First-principles data

With DFT-HSE06, we obtain for Ga2Ta3N [P4132, No. 213] a theoretical bandgap energy of 0.00 eV.
Calculations on a (101)-oriented RhMo2V3 surface [P4/mmm, No. 123] (5.7 Å film) with BEEF-vdW yield a theoretical bandgap energy of 0.00 eV.
Calculations on Au4Ti3Hf [Fmm2, No. 42] with DFT-HSE06 yield a theoretical bandgap energy of 0.00 eV.
Calculations on a film with its surfaces parallel to the (100) planes of InPd2Ti2 (about 11 Å thick (on the ordered crystal's own axes)) with DFT-HSE06 yield a theoretical bandgap energy of 0.00 eV.
With DFT-PBEsol, we obtain for a (0001)-oriented Ni3Mn surface [R-3m, No. 166] (16.2 Å film) a theoretical bandgap energy of 0.00 eV. In the lab, bulk Ni3Mn (ordered fcc, Pm-3m) shows a band gap of 0 eV (metallic, no gap).
With DSH, we obtain for LuSeH [P-6m2, No. 187] a theoretical bandgap energy of 2.41 eV.
With HISS, we obtain for a (101)-oriented Pb2AlTi5 surface [I4/mcm, No. 140] (9.3 Å film) a theoretical bandgap energy of 0.00 eV.
With HSE03, we obtain for a (10-10)-oriented ZnCdMgS3 surface [P63mc, No. 186] (10.3 Å film) a theoretical bandgap energy of 0.83 eV.
With HISS, we obtain for a (110)-oriented AgScBaS2Se surface [Cmcm, No. 63] (3.8 Å film) a theoretical bandgap energy of 2.33 eV.
With DFT-HSE06, we obtain for a (10-10)-oriented AuNiPd2 surface [R-3m, No. 166] (6.4 Å film) a theoretical bandgap energy of 0.00 eV.
With GW (G₀W₀@PBEsol), we obtain for CuCNSe [R3m] a theoretical bandgap energy of 2.75 eV.
Calculations on a (11-20)-oriented CuYP surface [P-6m2, No. 187] (5.8 Å film) with r2SCAN+SOC yield a theoretical bandgap energy of 0.00 eV.
Calculations on Ti2CeO6 [P-31m, No. 162] with HSE12 yield a theoretical bandgap energy of 4.02 eV. Experiment gives Ti2CeO6 (C2/m) a band gap of 2.7 eV.
With DFT-HSE06, we obtain for a (11-20)-oriented K6O2Se surface [P-31m, No. 162] (10.3 Å film) a theoretical bandgap energy of 1.62 eV.
Calculations on a sheet of NpO2F2 [R-3m] (3 layers) with MS0 yield a theoretical bandgap energy of 0.68 eV.
Calculations on a (0001)-oriented Ni3Ge2 surface [R-3m, No. 166] (6.1 Å film) with DFT (LDA) yield a theoretical bandgap energy of 0.00 eV.